Q: What does PET-MAD-S 1.6 (machine-learned potential) give for Mo2ZrCN2 (space group P3m1)?
A: The lowest optical-branch frequency at the BZ center (negative for an imaginary mode) is 88.51 cm-1.

Task: estimate the PBEsol+D3(BJ) result for CaMg3H4As4 (space group P2).
Answer: lowest optical-branch frequency at the BZ center (negative for an imaginary mode) 53.64 cm-1